DFT results

According to TASK, Ga on Si's site near the interface of Si4O5N2 on Si(001) (1.6 Å into the amorphous Si4O5N2 from interface 2, at a site bonded to 1 N + 3 O) (remark: one site in one model; shallow levels aren't counted) has a stable charge across the gap of Si of -1 e.

According to r²SCAN, O-vacancy defect near the interface between Si2N2O and Si(001) (d = 2.3 Å from interface 1 into a-Si2N2O, local coordination 2 × Si) (remark: one site in one model; shallow levels aren't counted) has a stable charge across the gap of Si of 0.00 e.

According to HISS, O-vacancy defect near the interface between HfO2 and Si(001) (interface 1 (upper Si(001) against HfO2) + 1.1 Å into a-HfO2) (remark: one site in one model; shallow levels aren't counted) has a stable charge across the gap of Si of 0.00 e.

At the HSE level, Si_3≡Si• + H near the HfSiO4/Si(001) interface (0.7 Å below the upper HfSiO4/Si(001) interface (interface 1), in the Si) (remark: one site in one model; shallow levels aren't counted; a lower structure may be missing) shows a stable charge across the gap of Si of 0.00 e.

According to HISS, a Si dangling bond (backed by three O) with added SH near the interface of nitrided SiO2 on Si(001) (at a depth of 5.9 Å in amorphous SiO2 from interface 1) (remark: one site in one model; shallow levels aren't counted; a lower structure may be missing) has a stable charge across the gap of Si of 0.00 e.